Calculated properties

Compound & Symmetry & System & Theory & Mean atomic volume [Å³ per atom] \\
\hline
rhombohedral Ga$_6$AlAsSb$_6$ & R3m & ε$_{biax}$ = +1% in the (0001) plane & r²SCAN & 28.5 \\